Task: estimate the PBEsol result for SiGe (P-3m1, no. 164) (uniaxial [0001] strain of +2.4%).
Answer: volume 21.6 Å³/atom

Q: What does MACE-MPA-0 (machine-learned potential) give for TiRu3Ta2 (P-3m1)?
A: The elastic constant C44 is 25.71 GPa, the Poisson's ratio (Hill average) is 0.440, the longitudinal speed of sound in a polycrystal is 4.401 km/s, the transverse speed of sound in a polycrystal is 1.439 km/s and the elastic Debye temperature is 196.1 K.